## CuKCl2, (11-20) slab, thickness t ≈ 10 Å (ordered-cell indices), Cs substitution at the outermost K sites
PBEsol results
IP: 4.88 eV

## ZnBiInS4 in Imma, neutral In vacancy, 28-atom cell
r2SCAN results
calculated width of the largest electronic gap close to EF: 1.152 eV
calculated HOMO-LUMO gap: 0.000 eV

## CoCuSn4 in R-3m
PBEsol results
remark: without LO-TO splitting
top zone-centre optical mode: 194 cm⁻¹

## Cu2Ag2Co3 in No. 107, (100)-oriented surface, film thickness 4.0 Å
PBEsol results
total magnetic moment per atom: 0.77 μB per atom